cubic Ba<sub>2</sub>CdH<sub>6</sub> [Fm-3m] by r²SCAN => net magnetic moment μ 0.00 Bohr magnetons per atom
IrBeAl [P-62m] by PBE => ρ 9.86 g/cm^3, signed distance to the hull of all other phases (positive above) 141 meV per atom, cohesive energy E<sub>c</sub> 5.39 eV per atom, electronic density of states at the Fermi level N(E<sub>F</sub>) 0.41 per eV per atom
hexagonal Cl<sub>2</sub>LiSc [P6<sub>3</sub>/mmc] by r²SCAN => atomic volume 17.4 A^3/atom
trigonal Br<sub>2</sub>Cu<sub>2</sub>La<sub>3</sub> [P-3m1] by r²SCAN => ρ 6.15 g/cm^3, signed distance to the hull of all other phases (positive above) 48 meV per atom, cohesive energy E<sub>c</sub> 4.14 eV per atom, electronic density of states at the Fermi level N(E<sub>F</sub>) 0.65 per eV per atom